Simulation summary

Calculations on Sn4NF4Cl [Cm] with rVV10 yield a harmonic mean of the directional hole effective masses of 0.875 m0.
Calculations on Li2Sr6SbAsO12 [R-3] with r2SCAN+SOC yield a harmonic mean of the directional hole effective masses of 2.136 m0.
With DFT-PBEsol, we obtain for InGaO3 [Cm] (+0.8% [001] uniaxial strain) (remark: doubtful) a harmonic mean of the directional hole effective masses of 1.947 m0.
Calculations on defect chalcopyrite HgGa2Se4 [I-4] with DFT-r2SCAN yield a harmonic mean of the directional hole effective masses of 0.294 m0.
With DFT (LDA), we obtain for YSc2N3 [Cmcm] a harmonic mean of the directional hole effective masses of 0.339 m0.
With DFT-r2SCAN, we obtain for ordered ZnS0.75Se0.25 [P3m1] a harmonic mean of the directional hole effective masses of 0.425 m0.
Calculations on ScInN2 [C2/m] (+2% biaxial strain in the (001) plane) with DFT-PBEsol yield a harmonic mean of the directional hole effective masses of 0.596 m0, an E_strain of 9.354 meV per atom and a half-trace of the in-plane stress tensor (compression negative) of 6.171 GPa.
Calculations on Bi2Sb2S3Se3 [R3m] (+1.5% uniaxial strain along [1-100]) with PBE+D3(BJ) (remark: doubtful: the gap is so narrow that the bands may be inverted) yield a harmonic mean of the directional hole effective masses of 0.377 m0.
With DFT-PBEsol, we obtain for KYHg2Cl8 [Cm] a harmonic mean of the directional hole effective masses of 5.629 m0.
With r2SCAN+rVV10, we obtain for CdSnS2 [R3m] a harmonic mean of the directional hole effective masses of 0.493 m0.
Calculations on cubic perovskite CsCdF3 [Pm-3m] (-2.4% biaxial strain in the (001) plane) with DFT-PBE (remark: doubtful) yield a harmonic mean of the directional hole effective masses of 0.985 m0.
With DFT-PBE, we obtain for ordered AlP0.5As0.5 [R3m] (under 4 GPa) a harmonic mean of the directional hole effective masses of 0.293 m0.
With DFT (LDA), we obtain for rock-salt rubidium bromide [Fm-3m] (+1.5% equibiaxial strain in (110)) a harmonic mean of the directional hole effective masses of 1.241 m0, an E_strain of 1.602 meV per atom and a half-trace of the in-plane stress tensor (compression negative) of 0.437 GPa.
With DFT-r2SCAN, we obtain for spinel MgRh2O4 a harmonic mean of the directional hole effective masses of 2.589 m0.
Calculations on LuScTa2O8 [C2] (-3% biaxial strain in the (001) plane) with DFT-PBE yield a harmonic mean of the directional hole effective masses of 1.877 m0, an E_strain of 16.56 meV per atom and a half-trace of the in-plane stress tensor (compression negative) of -7.882 GPa.
Calculations on α-calcium fluoride with DFT-PBE yield a harmonic mean of the directional hole effective masses of 2.028 m0.
With DFT-PBEsol, we obtain for cubic CsPbF3 [Pm-3m] (remark: doubtful) a harmonic mean of the directional hole effective masses of 0.329 m0.
With RPBE, we obtain for orthorhombic silicon disulfide a harmonic mean of the directional hole effective masses of 1.564 m0.
Calculations on YLuAl2O6 [R3] with SCAN yield a harmonic mean of the directional hole effective masses of 0.951 m0.
Calculations on NaLiI6O16 [P-4] with r2SCAN+D3(BJ)-ATM (remark: doubtful) yield a harmonic mean of the directional hole effective masses of 3.077 m0.
With GLLB-SC, we obtain for Cd2ZnSe3 [I-4m2] a harmonic mean of the directional hole effective masses of 0.236 m0.
With DFT-PBE, we obtain for B2NP [P3m1] a harmonic mean of the directional hole effective masses of 0.326 m0, an arithmetic mean of the Voigt and Reuss shear moduli of 185.4 GPa, a modulus of elasticity (Hill average) of 431.6 GPa, a C11 of 444.0 GPa and a C12 of 94.10 GPa.
With PW91, we obtain for In3AlP2As2 [Cm] (-1% equibiaxial strain in (001)) a harmonic mean of the directional hole effective masses of 0.121 m0.
With DFT-PBEsol, we obtain for ordered Ge2.5Sn0.5N4 [I-4] (remark: doubtful) a harmonic mean of the directional hole effective masses of 1.545 m0.
Calculations on LaScO3 [P3m1] (at 8 GPa) with DFT-r2SCAN (remark: doubtful) yield a harmonic mean of the directional hole effective masses of 2.174 m0.
Calculations on ordered Sn0.5Ge0.5Te [R-3m] with DFT-PBE (remark: doubtful: the gap is so narrow that the bands may be inverted) yield a harmonic mean of the directional hole effective masses of 0.038 m0.
Calculations on bismuth ferrite (BiFeO3) [P4mm] with rev-vdW-DF2 (remark: doubtful) yield a harmonic mean of the directional hole effective masses of 1.947 m0.
With DFT-PBE, we obtain for HfWO5 [I4mm] (remark: doubtful) a harmonic mean of the directional hole effective masses of 1.626 m0.
With DFT-PBE, we obtain for AsInS2Te [Imm2] (remark: doubtful: the gap is so narrow that the bands may be inverted) a harmonic mean of the directional hole effective masses of 0.430 m0.
Calculations on ordered W0.5Mo0.5Te2 [P-3m1] (+0.75% equibiaxial strain in (0001)) with rev-vdW-DF2 yield a harmonic mean of the directional hole effective masses of 1.490 m0, an E_strain of 1.253 meV per atom and a half-trace of the in-plane stress tensor (compression negative) of 1.102 GPa.
With DFT-PBE, we obtain for Mg2GeSiN4 [Pc] (+3.6% uniaxial deformation along [100], cell otherwise fixed) a harmonic mean of the directional hole effective masses of 1.775 m0.
With rev-vdW-DF2, we obtain for AlGaN2 [P3m1] a harmonic mean of the directional hole effective masses of 0.650 m0.